Calculated properties

formula & space group & theory & result \\
\hline
orthorhombic LiY(CN$_2$)$_2$ & Pbcn, no. 60 & r2SCAN meta-GGA & elastic stiffness constant C$_{44}$ 11.6 GPa; elastic stiffness constant C$_{55}$ 5.6 GPa; elastic stiffness constant C$_{66}$ 4.8 GPa \\
Fe2CrSe4 & P-1 & r2SCAN meta-GGA & elastic stiffness constant C$_{24}$ -7.9 GPa; elastic stiffness constant C$_{25}$ 2.9 GPa; elastic stiffness constant C$_{26}$ -9.2 GPa; elastic stiffness constant C$_{34}$ 0.2 GPa; elastic stiffness constant C$_{35}$ 15.5 GPa; elastic stiffness constant C$_{36}$ -0.3 GPa \\
rhombohedral NaErO$_2$ & R$\bar{3}$m, no. 166 & r2SCAN meta-GGA & elastic stiffness constant C$_{11}$ 254 GPa; elastic stiffness constant C$_{12}$ 66.1 GPa; elastic stiffness constant C$_{13}$ 35.8 GPa; elastic stiffness constant C$_{33}$ 135 GPa; elastic stiffness constant C$_{44}$ 40.7 GPa; elastic stiffness constant C$_{14}$ -8.1 GPa \\
monoclinic PtSnSe$_4$ & C2/m, no. 12 & r2SCAN+rVV10 & elastic stiffness constant C$_{44}$ 48.0 GPa; elastic stiffness constant C$_{55}$ 16.7 GPa; elastic stiffness constant C$_{66}$ 13.5 GPa; elastic stiffness constant C$_{15}$ -2.2 GPa; elastic stiffness constant C$_{25}$ -3.2 GPa; elastic stiffness constant C$_{35}$ -16.0 GPa \\
triclinic CaMoON$_2$ & P1, no. 1 & r2SCAN meta-GGA & elastic stiffness constant C$_{45}$ 4.9 GPa; elastic stiffness constant C$_{46}$ -3.4 GPa; elastic stiffness constant C$_{56}$ -14.8 GPa \\
C6H6Li2O6 & C2/m & r2SCAN+rVV10 & elastic stiffness constant C$_{44}$ 7.4 GPa; elastic stiffness constant C$_{55}$ 31.2 GPa; elastic stiffness constant C$_{66}$ 9.6 GPa; elastic stiffness constant C$_{15}$ 1.9 GPa; elastic stiffness constant C$_{25}$ -1.4 GPa; elastic stiffness constant C$_{35}$ -8.4 GPa \\
tetragonal Sr$_2$MgPd$_3$As$_4$ & P$\bar{4}$m2, no. 115 & r2SCAN meta-GGA & elastic stiffness constant C$_{11}$ 123 GPa; elastic stiffness constant C$_{12}$ 53.6 GPa; elastic stiffness constant C$_{13}$ 67.5 GPa; elastic stiffness constant C$_{33}$ 125 GPa; elastic stiffness constant C$_{44}$ 39.2 GPa; elastic stiffness constant C$_{66}$ 23.3 GPa \\
Al$_{10}$Fe$_2$Ce & Cmcm, orthorhombic & r2SCAN meta-GGA & elastic stiffness constant C$_{11}$ 205 GPa; elastic stiffness constant C$_{12}$ 42.0 GPa; elastic stiffness constant C$_{13}$ 33.7 GPa; elastic stiffness constant C$_{22}$ 236 GPa; elastic stiffness constant C$_{23}$ 38.7 GPa; elastic stiffness constant C$_{33}$ 195 GPa \\
HfTaB3 & Cmcm & r2SCAN meta-GGA & elastic stiffness constant C$_{44}$ 239 GPa; elastic stiffness constant C$_{55}$ 276 GPa; elastic stiffness constant C$_{66}$ 267 GPa \\
orthorhombic strontium monogermanide & Cmcm, no. 63 & r2SCAN meta-GGA & elastic stiffness constant C$_{11}$ 89.6 GPa; elastic stiffness constant C$_{12}$ 24.9 GPa; elastic stiffness constant C$_{13}$ 21.2 GPa; elastic stiffness constant C$_{22}$ 70.7 GPa; elastic stiffness constant C$_{23}$ 13.6 GPa; elastic stiffness constant C$_{33}$ 103 GPa \\
cubic Nb$_6$FeNi & Pm$\bar{3}$, no. 200 & r2SCAN meta-GGA & elastic stiffness constant C$_{11}$ 342 GPa; elastic stiffness constant C$_{12}$ 101 GPa; elastic stiffness constant C$_{44}$ 59.6 GPa \\
tetragonal Sc$_3$Ru$_4$Ga & P4/mmm, no. 123 & r2SCAN meta-GGA & elastic stiffness constant C$_{11}$ 260 GPa; elastic stiffness constant C$_{12}$ 123 GPa; elastic stiffness constant C$_{13}$ 104 GPa; elastic stiffness constant C$_{33}$ 286 GPa; elastic stiffness constant C$_{44}$ 59.5 GPa; elastic stiffness constant C$_{66}$ 69.4 GPa \\
orthorhombic V$_2$Fe$_3$Ni$_3$ & Pmmm, no. 47 & r2SCAN meta-GGA & elastic stiffness constant C$_{44}$ 144 GPa; elastic stiffness constant C$_{55}$ 158 GPa; elastic stiffness constant C$_{66}$ 152 GPa \\
α-manganese telluride & - & r2SCAN+rVV10 & elastic stiffness constant C$_{11}$ 91.8 GPa; elastic stiffness constant C$_{12}$ 39.6 GPa; elastic stiffness constant C$_{13}$ 37.2 GPa; elastic stiffness constant C$_{33}$ 96.4 GPa; elastic stiffness constant C$_{44}$ 26.4 GPa \\
monoclinic HfTaTe$_4$ & C2/m, no. 12 & r2SCAN+rVV10 & elastic stiffness constant C$_{11}$ 39.7 GPa; elastic stiffness constant C$_{12}$ 17.2 GPa; elastic stiffness constant C$_{13}$ 15.9 GPa; elastic stiffness constant C$_{22}$ 93.9 GPa; elastic stiffness constant C$_{23}$ 12.0 GPa; elastic stiffness constant C$_{33}$ 82.3 GPa \\
orthorhombic Y$_2$CuGe & Amm2, no. 38 & r2SCAN meta-GGA & elastic stiffness constant C$_{44}$ 43.7 GPa; elastic stiffness constant C$_{55}$ 59.1 GPa; elastic stiffness constant C$_{66}$ 66.4 GPa \\